Compound  Space group  System  Functional  Remark  Result
Nb5Ir  Cmmm  -  r2SCAN  -  ρ 10.57 g/cm3; ΔE vs. competing phases 27 meV/atom; cohesive energy 6.85 eV atom⁻¹; Fermi-level density of states 0.53 per eV per atom
monoclinic KPb4Se5 (potassium lead selenide)  C2/m, #12  -  r2SCAN  -  transport spin polarization (negative if minority spins dominate) 0.00 %; ħω_p (minimum over directions) 1.34 eV; largest principal plasma frequency 1.97 eV; ρλ 41.3 10⁻¹⁶ Ω m²; (ρλ)_min (best transport axis) 33.7 10⁻¹⁶ Ω m²; resistivity times electron mean free path along the axis where the product is largest 61.8 10⁻¹⁶ Ω m²
rhombohedral Ca3SnSe4 (calcium tin selenide)  R-3m, #166  (01-15) face  r²SCAN+rVV10  -  surface energy 0.54 J/m^2
Y2Fe2Co15  R-3m  -  Meep, on r²SCAN  -  wire-grid polarizer extinction ratio at 248 nm 19.6 dB; pass-axis transmittance of the wire grid at 248 nm 45 %
trirutile-type MgBi2O6  -  -  Boltzmann equation in r²SCAN  -  fraction of the phonon thermal conductivity carried by interband tunneling at room temperature (r2SCAN BTE) 1.83 %; r2SCAN Boltzmann-transport lattice thermal conductivity anisotropy (highest/lowest direction) at room temperature 1.04; smallest principal value of the lattice thermal conductivity tensor at room temperature from the Boltzmann transport equation with r²SCAN 13.29 W/(m K); r2SCAN Boltzmann-equation mean phonon linewidth relative to frequency at room temperature 1.21 %; average lattice thermal conductivity at room temperature (r2SCAN) 13.48 W/(m K)
hexagonal GaYO3  P6_3cm, #185  wavelength: 213, thickness: 1000, diameter: 30, bias: 2, gap: HSE06, bands: semilocal, electron mobility: 100, hole mobility: 10, permittivity: 13.8  a device simulation on DFT inputs  with an input set by hand  electron mobility (μe) in the PD 100.0 cm²/Vs; μh (photodiode) 10.0 cm²/Vs
orthorhombic TaNi5 intermetallic  Cmmm, #65  -  r2SCAN  -  Ep,mid/Ep,max of the three principal plasma energies 0.94; solar absorption efficiency of a flat surface 38 %; visible light transmission (VLT) at 10 nm film thickness 15 %; plasmonic FOM (−Re ε/Im ε) at 633 nm 0.01; reflectivity at 633 nm 59 %; reflectivity difference ΔR between polarisations at λ = 633 nm 7 points
ScPtGa  Pnma  -  r2SCAN  -  volume 17.3 Å³ per atom
W5Ge3  I4/mcm  -  r²SCAN, for the best-conducting or the mean polarisation  above a zero of ε1 at 0.84 eV that is too damped to count  first plasmon energy Ep (best-conducting or mean polarisation) 23.44 eV
orthorhombic ReNi2 intermetallic  Immm, #71  -  r2SCAN  -  ρ 14.28 g/cm3; ΔE vs. competing phases 61 meV/atom; cohesive energy 5.61 eV atom⁻¹; Fermi-level density of states 0.42 per eV per atom
Li5Ni3N3  P-62m  (21-30) surface, no spin  r2SCAN  -  surface energy 0.63 J/m^2
rhombohedral Ti2CN  R-3m, #166  -  linear response in LDA  -  maximum Stoner product Iχ_0 0.38